First-principles data

Calculations on the initial uptake of bis(2,4-dimethylpentadienyl)ruthenium with no inhibitor on Ru(0001) (clean) vs. a-TiO2 (4.1 OH nm⁻²) (precursor at 10 Pa) with transition-state theory on r2SCAN+rVV10 (no better than guessing on published processes) (remark: this method missed its lab check on sticking probabilities; first steps on ideal surfaces, not a film's selectivity; one patch of a glass that a learned potential made; this approach missed its lab check on selectivity; uptake on Ru(0001) may be too high; uptake on TiO2 may be too high) yield a log10 of the uptake rate on Ru(0001) over that on TiO2 (250 °C) of 1.3 and a log10 of the uptake rate on Ru(0001) over that on TiO2 (350 °C) of 1.7.